Simulation summary

PBE gives Hf2TiVO8 (Cm) (+2% biaxial strain in the (100) plane) a net magnetic moment μ of 0.08 μ_B/atom.

PBE+D3 gives Bi6Te5Se (P3m1) (biaxial ε_∥ = -3%, (0001) plane) (remark: doubtful: it includes the strain energy of another functional's geometry) a ΔE vs. the undeformed cell of 21.66 meV/atom.